crystal	symmetry	case	theory	result
rhombohedral LuCaPO	R-3m	-	DFT (PBEsol)	softest optical mode frequency at q = 0 (negative if unstable) 69.44 cm^-1; direction-averaged optical dielectric constant 7.217; long-wavelength index of refraction (isotropic average) 2.686; refractive index difference ne − no 0.022
rhombohedral Mg2Zn3Al	R-3m	(0001) biaxial strain, ε = -1.6%	PET-OMAD-S (machine-learned potential)	softest optical mode frequency at q = 0 (negative if unstable) 71.89 cm^-1
PtS2Cl2	C2/m	-	rev-vdW-DF2	softest optical mode frequency at q = 0 (negative if unstable) 95.85 cm^-1
tetragonal Ba2SbBr	P4/mmm	with the lattice vectors of Sr2SbBr	MACE-MPA-0 (machine-learned potential)	softest optical mode frequency at q = 0 (negative if unstable) 28.94 cm^-1
HfMoSe3Te	P3m1	-	rVV10	softest optical mode frequency at q = 0 (negative if unstable) 17.52 cm^-1
cubic SrSc2Se4	Fd-3m	with the lattice vectors of SrLu2Se4	DFT (PBEsol)	softest optical mode frequency at q = 0 (negative if unstable) 60.93 cm^-1; direction-averaged optical dielectric constant 6.661; long-wavelength index of refraction (isotropic average) 2.581; refractive index difference ne − no 0.000
Ca3AlAsO3	P63/mmc	-	MACE-MPA-0 (machine-learned potential)	softest optical mode frequency at q = 0 (negative if unstable) -173.2 cm^-1
NiAs-type IrSn	-	-	optB88-vdW	softest optical mode frequency at q = 0 (negative if unstable) 95.31 cm^-1